First-principles data

With EAM (force field), we obtain for Fe₄Pt₃Ni (Pmmm) a Hill shear modulus of 46.91 GPa, a polycrystalline Young's modulus (Hill) of 129.7 GPa, a Poisson's ratio (Voigt–Reuss–Hill average) of 0.383, a vL (polycrystal) of 4.105 km/s, a polycrystalline transverse sound velocity of 1.789 km/s and a θD^el of 260.7 K.
Calculations on In₂Al₂NP₃ (Pmm2) with GFN1-xTB (tight binding) yield an atomic volume of 21.1 Å3/atom.